DFT results

Crystal & Space group & System & Theory & Remark & V/N [A^3/atom] \\
\hline
monoclinic MoSSe & Cm, No. 8 & - & GFN1-xTB (tight binding) & doubtful: it relaxed to a cell whose proportions differ from the given one's by over 8% & 18.8 \\
trigonal AlCoO6Sr & P-31c, No. 163 & - & PET-OMat-S (machine-learned potential) & - & 12.8 \\
orthorhombic CN2O3Ti12 & Cmm2, No. 35 & P = 7.5 GPa & r2SCAN+rVV10 & - & 11.9 \\
trigonal ordered Hf0.5Ti0.5As0.5Sb0.5 & P3m1, No. 156 & P3m1-type order, 38% pairs of dissimilar atoms & PET-OMAD-S (machine-learned potential) & - & 19.9 \\
orthorhombic O12Sn3SrTi4 & Amm2, No. 38 & - & PET-OMat-S (machine-learned potential) & - & 14.1 \\
monoclinic CuKPRb & P21/m, No. 11 & - & DFT-PBEsol & - & 26.8 \\
monoclinic CoPSe (cobalt phosphoselenide) & P21/c, No. 14 & P = 6 GPa & DFT-r2SCAN & - & 14.3 \\
RbNa2P & R3m & - & DFT-HSE06 & - & 32.6 \\
trigonal AlGaNp & P3m1, No. 156 & - & PET-OMat-S (machine-learned potential) & - & 19.0 \\
tetragonal Al3Bi2P & P4/mmm, No. 123 & - & MS-PBEl & - & 21.3 \\
tetragonal MgPb4SSe4 & I4/m, No. 87 & +1% equibiaxial strain in (001) & DFT-HSE06 & - & 27.7 \\
tetragonal ordered HfTaTe0.25Se0.75 & I4mm, No. 107 & - & r2SCAN+D3(BJ) & - & 20.7 \\
tetragonal Ge2In2La2O & I4/mmm, No. 139 & - & DFT-r2SCAN & - & 23.7 \\
monoclinic AlLa2LuO6 & Pm, No. 6 & - & DFT-PBEsol & - & 16.3 \\
tetragonal Co2MoNi & I4/mmm, No. 139 & - & EAM (force field) & doubtful: it relaxed to a cell whose proportions differ from the given one's by over 8% & 12.2 \\
V6Ru7 & R-3m & - & PET-OMat-S (machine-learned potential) & - & 13.6 \\
TiSi2C3 & P3m1 & at 6 GPa & DFT-PBEsol & - & 10.8 \\
tetragonal AgLi8 & I4/mmm, No. 139 & - & DFT-PBEsol & - & 18.1 \\
monoclinic C6H2F4O2 & P21/c, No. 14 & P = 2 GPa & r2SCAN+D3(BJ) & - & 9.4 \\
tetragonal tungsten bronze K0.6Li0.4NbO3 & P4/mbm, No. 127 & +1.5% equibiaxial strain in (110) & PET-OMat-S+D3(BJ) (machine-learned potential) & - & 13.4 \\
tetragonal ordered TiFeRhAl0.5Ga0.5 & P-4m2, No. 115 & - & DFT-r2SCAN & - & 13.0 \\
ZrRuMnAl & F-43m & - & DFT (LDA) & - & 14.3 \\
HfSn2SSe5 & P3m1 & -0.75% uniaxial strain along [1-100] & rev-vdW-DF2 & - & 25.4 \\
orthorhombic ordered Sn0.2Ge0.8Se & Immm, No. 71 & - & DFT-r2SCAN & - & 23.2 \\